{"compound": "reaction intermediate of RuHF4 + BH3 → RuH2F3 + BH2F (ligand exchange, gas phase)", "system": "quartet, with both the old and the new bonds", "method": "ωB97X-D3(BJ)", "d(Ru–F) for the bond broken by the reaction [Å]": 2.04, "ruthenium-fluorine bond order from Mayer analysis for the bond that the reaction breaks": 0.39, "d(B–H) for the bond broken by the reaction [Å]": 1.35, "boron-hydrogen bond order from Mayer analysis for the bond that the reaction breaks": 0.52, "r_Ru–H (bond formed during the reaction) [Å]": 1.87, "MBO(Ru–H) for the bond formed during the reaction": 0.43}
{"compound": "gas-phase conversion of RuH2F3 to RuH3F2 via protonolysis by H2 with release of HF", "method": "ωB97X-D3(BJ)", "remark": "a species has a lower, rearranged form; a species is a high-lying doublet, not what would really form", "d(Ru-F) for the reacting bond of reactant 1 [Å]": 1.80, "MBO(Ru–F) for the reacting bond in the first reactant": 0.85, "Ru partial charge in the first reactant (Hirshfeld scheme) [e]": 0.71}